First-principles data

Compound  Case  Method  Remark  Quadrupole coupling C_Q of ¹⁷O [MHz]
amorphous InGaZnO₄ with a low mass density of 4.75 g cm⁻³  O atom (bonded to 2 Ga and 1 Zn; 3.13 Å from the defect) at an O vacancy (charge +2; the missing O was bonded to 2 In and 1 Ga; nearest metals Ga at 1.7 Å, In at 2.5 Å, In at 2.7 Å, Zn at 3.1 Å and In at 3.4 Å)  LAK on r²SCAN geometries  such values missed their lab check; a learned potential made the glass; the sign means little, as η is near 1  5.07